Calculations on Cu₂AgPTe₄ (Aem2, orthorhombic) with PET-OMat-S (machine-learned potential) yield a volume of 27.6 Å³/atom. Calculations on TaPt2Pd (Pmmn) with DFT (r2SCAN) yield a volume of 15.5 Å³/atom.